Simulation summary

crystal	space group	system	theory	result
Rb2Cu2STe	#38	under uniaxial strain of -1.5% in the [010] direction	DD-RSH-CAM	calculated direct band gap 3.468 eV
Ge2C	#20	-	PBEsol	V/N 14.2 Å3/atom
Li7NbO6	#146	biaxial ε∥ = -1%, (11-20) plane	MACE-MPA-0 (machine-learned potential)	V/N 9.5 Å3/atom
Co2TaN3	#12	-	PBEsol	wavenumber of the lowest-lying optical phonon at the Brillouin zone centre (negative if imaginary) -71.09 cm-1